Calculated properties

Compound; Space group; System; Theory; Remark; Result
Mg2SiO4; P-3m1; C_{O} center (site 1 of 2), site fraction 1/24; optB86b-vdW; doubtful: it includes the strain energy of another functional's geometry; substitution energy 9.27 eV
BaN3Cl; P21/m; (010) surface, 4.4 Å film; BEEF-vdW; doubtful: it includes the strain energy of another functional's geometry; surface energy 0.28 J/m²
TaTi3Mo5; Cm; -; EAM (force field); -; bulk modulus 190 GPa
Ta4W; -; (100) film, film thickness ~7 Å, {210}-oriented with respect to the parent cubic axes, Nb in place of the outermost Ta; rMS-RPBEl; -; density of states within about 0.2 eV of the Fermi level 1.006 states/eV per atom